DFT results

According to r²SCAN, monoclinic MgHgZnSSe2 (#9) (remark: doubtful) has an orientationally averaged effective hole mass (harmonic average) of 0.364 m0. According to r²SCAN, tetragonal potassium azide (KN3) (#123) has an orientationally averaged effective hole mass (harmonic average) of 2.004 m0.